crystal	case	theory	remark	¹¹⁵In nuclear quadrupole coupling constant (C_Q) [MHz]
low-density amorphous InGaZnO4 (4.75 g/cm³)	In atom (bonded to 5 O; 3.32 Å from the defect) at interstitial H (charge -1; as H on metal; nearest metals Zn at 1.7 Å, In at 2.2 Å, In at 2.2 Å, Ga at 2.9 Å and In at 3.3 Å)	HSE06 on r2SCAN geometries	such values missed their lab check, which had only other elements; a learned potential made the glass; usually not the lowest form at this charge; includes a lasting rearrangement of the glass	-184